First-principles data

PBEsol run on Co3CuSe4S4 (space group C2/m, no. 12) finished: calculated VBM–CBM gap = 0.00 eV
HSE06 run on Sc5Ga3N8 (space group Cmm2) finished: calculated VBM–CBM gap = 2.18 eV